a mean-field microkinetic model on optB88-vdW//rev-vdW-DF2 (worse than guessing on published processes) predicts that the thermal Ir ALD process (precursor: Ir(CH2CHCHCH2)(C5H5), reactant: HCOOH, substrate: Ir(111)) (doses: 10 Pa for 2 s then 100 Pa for 10 s, with 5 s purges) (remark: this model missed its lab check; the model has no sink for the precursor's carbon, so any that stays limits growth; no growth of Ir, with solid C favoured; that may be false, as this functional puts deposition too far uphill) has a net Ir loading per cycle at T = 100 °C of 0.00 atoms/nm², a net Ir loading per cycle at T = 200 °C of 0.00 atoms/nm², a net Ir loading per cycle at T = 300 °C of 0.00 atoms/nm² and a net Ir loading per cycle at T = 400 °C of 0.012 atoms/nm².